Crystal	System	Theory	Remark	Result
bare Ge(100)-p(2×2) buckled-dimer surface	etch step (*Ge)2(*GeCl)GeCl → (*Ge)2GeCl2 + *Ge (Cl moving from its neighbour; once the site has reacted with 1 Cl2), simulation cell with a 1.28 nm² cross-section parallel to the surface	RPBE//r²SCAN+rVV10	r2SCAN+rVV10 missed its lab check on barriers	activation barrier 1.47 eV
a-SiO2 with a surface OH coverage of 4.1 per nm²	reaction O-H* + HfCp2Me2 → O-Hf(C5H5)Me2* + CpH (HfCp2Me2 = bis(cyclopentadienyl)dimethylhafnium), cell footprint 1.45 nm²	rev-vdW-DF2//r²SCAN+rVV10	r2SCAN+rVV10 missed its lab check on barriers; one patch of a glass that a learned potential made; the saddle may be that of another motion; the slab has a lower form	E_a from the adsorbed state 1.54 eV; E_TS − E(separated reactants) 0.46 eV
Si(100)-(2×1), with one H on each dimer atom	reaction Si-H* + Hf(MeCp)2Me(OMe) → Si-Hf(MeCp)2(OMe)* + CH4 (Hf(MeCp)2Me(OMe) = methoxo(methyl)bis(methylcyclopentadienyl)hafnium), 1.18 nm² cell	HSE06-D3(BJ)//r²SCAN+rVV10	r2SCAN+rVV10 missed its lab check on barriers	E_a from the adsorbed state 1.30 eV; E_TS − E(separated reactants) 0.46 eV
amorphous Si3N4 with 4.3 NH2 and 4.3 NH per 100 Å² of surface	reaction N-H* + SiH2I2 → N-SiH2I* + HI, cell footprint 1.16 nm²	ωB97M-V//r²SCAN+rVV10	r2SCAN+rVV10 missed its lab check on barriers; its edge-sharing tetrahedra may be unusually reactive; one patch of a glass that a learned potential made; the adsorbed molecule has a nearly broken bond; the slab has a lower form	E_a from the adsorbed state 0.51 eV
bare Mo(110) surface	reaction C4H10O3P* + H2O → BuPO3H2 + OH* at a full inhibitor layer of butylphosphonic acid (bound by BuPO3H2 → PC4H10O3* + ½ H2; 5.9 per nm²), cell footprint 1.54 nm²	RPBE//r²SCAN+rVV10	r2SCAN+rVV10 missed its lab check on layers' densities and losses; a higher saddle may lie on the way; includes a rearrangement of the surface; other bonds change too	E_a from the adsorbed state 1.27 eV
a-Al2O3 with a surface OH coverage of 7.2 per nm²	reaction O-H* + Ru(PhEt)(Et-chd) → O-Ru(PhEt)(Et-chd·H)* (Ru(PhEt)(Et-chd) = (1-ethyl-1,4-cyclohexadiene)(ethylbenzene)ruthenium), cell footprint 1.11 nm²	ωB97M-V//r²SCAN+rVV10	r2SCAN+rVV10 missed its lab check on barriers; a lower path may exist; crowded by its periodic images; one patch of a glass that a learned potential made; the slab has a lower form	E_a from the adsorbed state 1.53 eV; E_TS − E(separated reactants) 0.19 eV
Si0.5Ge0.5(100)(2×1) with one Cl per dimer atom	etch step (*Ge)GeCl3 + Cl(g) → *Ge• + GeCl4(g) (Cl• breaking the last Ge-Ge back bond; once the site has reacted with 2 Cl2), starting site geometry: one Ge bound to Cl (2.17 Å), Cl (2.17 Å), Cl (2.18 Å) and Ge (2.57 Å), cell area: 1.22 nm²	RPBE//r²SCAN+rVV10	r2SCAN+rVV10 missed its lab check on barriers; a lower path may exist; includes the strain of a crowded layer; one random arrangement of the alloy; semilocal DFT tends to lower or remove radicals' barriers	intrinsic activation energy (relative to the adsorbed reactant) 0.42 eV; reverse activation energy from the adsorbed products 4.89 eV; overall barrier including desorption (largest rise from any state to a later one) 0.42 eV
AlN(0001), with NH2 on three in four of the top Al atoms and NH3 on the rest	reaction NH2* + BuSH → SBu* + NH3 (BuSH = butanethiol), 1.00 nm² cell	rev-vdW-DF2//r²SCAN+rVV10	r2SCAN+rVV10 missed its lab check on barriers; the polar slab has an unscreened field; the saddle may be that of another motion	E_a from the adsorbed state 1.87 eV; E_TS − E(separated reactants) 1.39 eV